[PET-OMAD-S (machine-learned potential)] Sn2Si5GeC2 (Cm, #8) (remark: doubtful: the cell and its end members may not have kept one structure): energy of mixing from SnSi3C and SnGe3C in the Cm structure = -38.35 meV/atom